Computed values

compound  system  theory  remark  shortest Co-Co distance within the cluster [Å]  shortest distance to a surface O atom [Å]  net Bader charge on the cluster [e]  net Hirshfeld spin moment on the cluster [μB]  adhesion energy against the free cluster frozen in this shape (positive if bound) [eV]
Co_6 on clean monoclinic WO3(001)  lowest-energy flat-lying configuration  r2SCAN+rVV10  may include a change of the surface itself; an atom lies within the surface; the flat form isn't level  2.24  1.83  3.21  11.9  9.36
Co_3 on clean monoclinic ZrO2(-111)  lowest-energy flat-lying configuration  r2SCAN+rVV10  -  2.27  1.96  0.44  5.4  4.61